| Crystal | Case | Theory | Remark | Result |
|---|---|---|---|---|
| Ge(100)-(2×1) with 0.5 ML OH and 0.5 ML H, one of each per dimer, every OH on the same side of the dimer row | reaction O-H* + SiH2Cl2 → O-SiH2Cl* + HCl (first ligand exchange), slab model with a 1.28 nm² lateral cell | transition-state theory on HSE06-D3(BJ)//r²SCAN+rVV10 | r2SCAN+rVV10 missed its lab check on barriers | log10 of the rate constant of crossing the barrier in s⁻¹ (from the adsorbed state, 300 °C) 10.6; log10 of the rate constant of crossing the barrier in s⁻¹ (from the adsorbed state, 400 °C) 11.0 |
| β-Si3N4(0001) with 6.0 NH2 and 6.0 NH per nm² | reaction Ta-N-H* + TiCl4 → Ta-N-TiCl3* + HCl (next cycle's ligand exchange; following N-H* + TaCl5 → N-TaCl4* + HCl and then N-TaCl4* + NH3 → N-TaCl3(NH2)* + HCl and then N-TaCl3(NH2)* + NH3 → N-TaCl2(NH2)2* + HCl and then N-TaCl2(NH2)2* + NH3 → N-TaCl(NH2)3* + HCl and then N-TaCl(NH2)3* + NH3 → N-Ta(NH2)4* + HCl; the grafted Ta is bonded to one NH of the surface), 1.50 nm² cell | transition-state theory on HSE06-D3(BJ)//r²SCAN+rVV10 | r2SCAN+rVV10 missed its lab check on barriers; a higher saddle may lie on the way; the products lie above the transition state; the saddle covers only a later part of the step | log10 of the rate constant of crossing the barrier in s⁻¹ (from the start of the path, 100 °C) -1.3; log10 of the rate constant of crossing the barrier in s⁻¹ (from the start of the path, 200 °C) 1.9; log10 of the rate constant of crossing the barrier in s⁻¹ (from the start of the path, 300 °C) 4.0; log10 of the rate constant of crossing the barrier in s⁻¹ (from the start of the path, 400 °C) 5.5 |
| bare GaAs(110) | reaction TiCl4 → TiCl3* + Cl* (dissociative adsorption), 1.35 nm² cell | transition-state theory on HSE06-D3(BJ)//r²SCAN+rVV10 | r2SCAN+rVV10 missed its lab check on barriers | log10 of the rate constant of crossing the barrier in s⁻¹ (from the adsorbed state, 100 °C) 11.0; log10 of the rate constant of crossing the barrier in s⁻¹ (from the adsorbed state, 200 °C) 11.4; log10 of the rate constant of crossing the barrier in s⁻¹ (from the adsorbed state, 300 °C) 11.6; log10 of the rate constant of crossing the barrier in s⁻¹ (from the adsorbed state, 400 °C) 11.8 |
| In₀.₅Ga₀.₅P(001)-2×2:H | reaction Ga(C2H5)3(g) + H* → Ga(C2H5)2* + C2H6(g) (exchange with a surface group; the molecule's C atom bonds to the surface group's H atom, and the rest of the molecule stays on the surface) at a surface P atom, 1 H atom per dimer, A_cell = 1.28 nm² | transition-state theory on ωB97M-V//r²SCAN+rVV10 | not checked against measurements; one random arrangement of the alloy | log10 of the rate constant of crossing the barrier in s⁻¹ (from the adsorbed state, 400 °C) 3.6; log10 of the rate constant of crossing the barrier in s⁻¹ (from the adsorbed state, 550 °C) 5.3; log10 of the rate constant of crossing the barrier in s⁻¹ (from the adsorbed state, 700 °C) 6.5 |
| hydroxylated α-Al2O3(0001), with 15.3 bridging OH per nm² | etch step *Al + *OH + HF(g) + H2O(g) → *Al-F + H2O(g) + H2O(g) (HF turning OH into H2O, with H2O as the proton's relay), 1.37 nm² cell | transition-state theory on r²SCAN+rVV10 | not checked against measurements; a lower path may exist; a surface atom is also pulled from its site; the products lie above the transition state | log10 of the rate constant of crossing the barrier in s⁻¹ (from the adsorbed state, 25 °C) -15.0; log10 of the rate constant of crossing the barrier in s⁻¹ (from the adsorbed state, 250 °C) -3.4; log10 of the rate constant of crossing the barrier in s⁻¹ (from the adsorbed state, 600 °C) 2.7 |
| hydrogen-terminated silicon (111) with one Si-H bond per top-layer atom | etch step (*Si)GeF3 → *SiF + GeF2(g) (GeF2 leaving), simulation box with 1.15 nm² in-plane area | transition-state theory on rev-vdW-DF2//r²SCAN+rVV10 | r2SCAN+rVV10 missed its lab check on barriers | log10 of the rate constant of crossing the barrier in s⁻¹ (25 °C) -2.2; log10 of the rate constant of crossing the barrier in s⁻¹ (250 °C) 4.4; log10 of the rate constant of crossing the barrier in s⁻¹ (600 °C) 7.9 |
| clean TiN(100) | reaction CoCp2 → Co(C5H5)* + C5H5* (dissociative adsorption), slab model with a 1.16 nm² lateral cell | transition-state theory on r²SCAN+rVV10 | this method missed its lab check on barriers; its electronic state is in doubt | log10 of the rate constant of crossing the barrier in s⁻¹ (from the adsorbed state, 100 °C) 5.2; log10 of the rate constant of crossing the barrier in s⁻¹ (from the adsorbed state, 200 °C) 6.8; log10 of the rate constant of crossing the barrier in s⁻¹ (from the adsorbed state, 300 °C) 7.9; log10 of the rate constant of crossing the barrier in s⁻¹ (from the adsorbed state, 400 °C) 8.6 |
| Ta(110) with 0.8 Cl/nm² on the terrace | etch step *Ta + *Cl → TaCl(g) (the Ta is an adatom, and takes Cl from the terrace), periodic surface cell, 1.23 nm² in area | transition-state theory on rev-vdW-DF2//r²SCAN+rVV10 | not checked against measurements; a higher saddle may lie on the way; its electronic state is in doubt; the products lie above the transition state | log10 of the rate constant of crossing the barrier in s⁻¹ (25 °C) 1.3; log10 of the rate constant of crossing the barrier in s⁻¹ (250 °C) 6.3; log10 of the rate constant of crossing the barrier in s⁻¹ (600 °C) 9.0 |
| hydroxylated (001) surface of anatase TiO₂, bearing 4.7 terminal OH groups per square nanometre | reaction O-TiF3* + H2O → O-TiF2(OH)* + HF (co-reactant's ligand exchange; following O-H* + TiF4 → O-TiF3* + HF; the grafted Ti is bonded to one O and one OH of the surface), slab model with a 1.28 nm² lateral cell | transition-state theory on r²SCAN+rVV10 | this method missed its lab check on barriers; the products lie above the transition state | log10 of the rate constant of crossing the barrier in s⁻¹ (from the adsorbed state, 300 °C) 5.6; log10 of the rate constant of crossing the barrier in s⁻¹ (from the adsorbed state, 400 °C) 6.5 |
| Si0.5Ge0.5(100), with OH on each dimer's Si and H on its Ge, on alternate sides of the row | reaction O-H* + ZnEt2 → O-ZnEt* + C2H6 (first ligand exchange), 1.22 nm² cell | transition-state theory on ωB97M-V//r²SCAN+rVV10 with a CCSD(T) cluster correction | r2SCAN+rVV10 missed its lab check on barriers; one random arrangement of the alloy | log10 of the rate constant of crossing the barrier in s⁻¹ (from the adsorbed state, 300 °C) 5.3; log10 of the rate constant of crossing the barrier in s⁻¹ (from the adsorbed state, 400 °C) 6.4 |
| hydroxylated MgO(111), with 13.1 bridging OH per nm² | reaction O-H* + SiH3(NiPr2) → O-SiH3* + HNiPr2 (first ligand exchange), simulation box cross-sectional area: 0.91 nm2 | transition-state theory on r²SCAN+rVV10 | this method missed its lab check on barriers; a higher saddle may lie on the way; a lower path may exist | log10 of the rate constant of crossing the barrier in s⁻¹ (from the adsorbed state, 100 °C) 1.3; log10 of the rate constant of crossing the barrier in s⁻¹ (from the adsorbed state, 200 °C) 3.4; log10 of the rate constant of crossing the barrier in s⁻¹ (from the adsorbed state, 300 °C) 4.8; log10 of the rate constant of crossing the barrier in s⁻¹ (from the adsorbed state, 400 °C) 5.7 |
| AlN(10-10), with one NH2 on each top Al and one H on each top N | reaction N-H* + SiCl4 → N-SiCl3* + HCl (first ligand exchange), 0.93 nm² cell | transition-state theory on rev-vdW-DF2//r²SCAN+rVV10 | r2SCAN+rVV10 missed its lab check on barriers; the products lie above the transition state; the saddle may be that of another motion | log10 of the rate constant of crossing the barrier in s⁻¹ (from the adsorbed state, 300 °C) 8.6; log10 of the rate constant of crossing the barrier in s⁻¹ (from the adsorbed state, 400 °C) 9.2 |